DFT results

When Fe on Y's site in BaYAgSe3 (Cmcm) is calculated with r2SCAN+rVV10 with HSE06 band edges, the (0/1−) acceptor level above the valence band is 0.76 eV and the (0/1−) acceptor level below the conduction band is 1.31 eV.
We ran PBE0 on O incorporated on the N sublattice complexed with Si on the N site in β-silicon nitride (remark: the host may rearrange around O_N(-1)) and found that its binding energy E_b ((O_{N}–Si_{N})[2−] formed from O_{N}[1−] + Si_{N}[1−], energy cost of separating the pair) is 0.35 eV.
We ran r²SCAN on the (010) surface of Sr2ScNbO6 (P21/c) (ending in 2 O over Sr2ScNbO2) and found that its surface energy per unit area is 1.34 J/m2.
We ran DD-RSH-CAM on N incorporated on the S sublattice in CuHg2AlS4 (I-4, tetragonal) and found that its (0/1−) acceptor level above the valence band is 1.52 eV and its (0/1−) acceptor level below the conduction band is 0.26 eV.
When an O-site vacancy in tristrontium tungstate (R-3, rhombohedral) (Wyckoff site 18f, x = 0.03, y = 0.18, z = 0.41) is calculated with r2SCAN with HSE06 band edges (remark: further charges may be stable), the zero-phonon energy for hole capture at a centre of charge +1 is 3.35 eV, the reorganization energy for hole capture by the q = +1 defect is 1.14 eV, the mean phonon energy E_ph for capture of a hole by the +1 charge state is 52 meV, the S (Huang–Rhys, lower bound) for h⁺ capture at q = +1 is 21.9, the classical activation energy for non-radiative capture of a hole by the defect with charge +1 is 1.07 eV and the luminescence peak if a centre of charge +1 captures a hole radiatively is 2.21 eV.
We ran r²SCAN on the (001) surface plane of CaPt2Si2 (P4/nmm, tetragonal) (Ca-terminated, with Pt beneath) and found that its work function φ is 2.16 eV.
We ran r2SCAN+U+rVV10 on CdCoCl4 (C2/m) and found that its average volume per atom is 22.8 Å3/atom.
We ran r2SCAN with HSE06 band edges on an O-site vacancy in ordered Cd0.25Zn0.75O (Pmn21, orthorhombic) (Wyck. 2a, frac. coords. 0 0.8 0.13) (remark: further charges may be stable) and found that its photoluminescence linewidth at 300 K for recombination of a valence-band hole with the defect in charge state 0 is 0.44 eV.